DFT results

amorphous HfO2 bearing 6.7 fluorine atoms per square nanometer, surface Hf atom (bonded to 5 O and F, and to O of the adsorbate; 3.3 Å below the adsorbate-free surface's top heavy atom) beside reacted HCOOH (split into CHO2 (on Hf) and H (on O)), surface concentration Γ = 0.84 nm⁻² by PBEsol ΔSCF on r2SCAN+rVV10 geometries (remark: its lab check passed, but had no case like this; one small patch, and a learned potential made the glass; the surface is metastable, as it has a lower form; other products may be lower; less sure for a transition metal in a compound) => Hf 4f7/2 chemical shift referenced to the substrate's own Hf 4f7/2 line 0.60 eV